First-principles data

DFT (PBE) run on Li4CaB2O6 [Pnnm, No. 58], -1.5% biaxial strain parallel to (100) finished: total energy per atom referenced to zero strain = 1.972 meV/atom, direction-averaged in-plane stress σ_ip (positive for tension) = -1.742 GPa
PET-OMat-S (machine-learned potential) run on HgZn2Sn3P6 [P-4m2, No. 115], +3% biaxial strain parallel to (001) finished: total energy per atom referenced to zero strain = 11.64 meV/atom, direction-averaged in-plane stress σ_ip (positive for tension) = 2.509 GPa
MACE-MPA-0+D3(BJ) (machine-learned potential) run on diopside (CaMgSi2O6) [C2/c], +1% biaxial strain in the (001) plane finished: total energy per atom referenced to zero strain = 1.672 meV/atom, direction-averaged in-plane stress σ_ip (positive for tension) = 2.317 GPa
PET-MAD-S 1.6 (machine-learned potential) run on LaAl2Ge2 [P-3m1, No. 164], -1.5% biaxial strain parallel to (0001) finished: total energy per atom referenced to zero strain = 3.607 meV/atom, direction-averaged in-plane stress σ_ip (positive for tension) = -1.793 GPa
DFT (PBEsol) run on ordered W0.5Mo0.5Se2, nanosheet, under an in-plane biaxial strain of +1.2% finished: total energy per atom referenced to zero strain = 3.649 meV/atom, average in-plane stress (tensile positive) = 1.693 N/m
PET-OMAD-S (machine-learned potential) run on TiCo2Al2 [I4mm], -1% uniaxial strain along [100] finished: total energy per atom referenced to zero strain = 0.766 meV/atom, axial stress under uniaxial loading (tensile positive) = -2.026 GPa
PET-OMat-S (machine-learned potential) run on ZrCo2 [Fd-3m, No. 227], +1.5% (001) biaxial strain, out-of-plane dimension fixed finished: total energy per atom referenced to zero strain = 6.270 meV/atom, direction-averaged in-plane stress σ_ip (positive for tension) = 4.635 GPa
PBE+D3(BJ) run on InGaSe2 [R3m], +1% biaxial strain in the (0001) plane finished: total energy per atom referenced to zero strain = 1.353 meV/atom, direction-averaged in-plane stress σ_ip (positive for tension) = 0.845 GPa